Computed values

| crystal | symmetry | system | method | result |
|---|---|---|---|---|
| VSe2 | R3m | at 1 GPa | MGGAC | maximum site-projected spin moment 1.152 μB |
| tetragonal ordered Cd₀.₂₅Zn₀.₇₅Te | P4̄m2, no. 115 | biaxial ε∥ = -0.8%, (001) plane | GGA-PBEsol | volume 29.2 Å³/atom |